Calculations on the reaction TiCl4 → TiCl3* + Cl* (dissociative adsorption) on adsorbate-free anatase TiO2(101) (in-plane supercell area of 1.16 nm²) with r2SCAN+rVV10 yield a TS bond length of the new Ti-O bond of 1.79 Å, a TS bond length of the new Cl-Ti bond of 2.32 Å and a saddle-point distance R(Ti···Cl) of the bond broken in the reaction of 3.13 Å.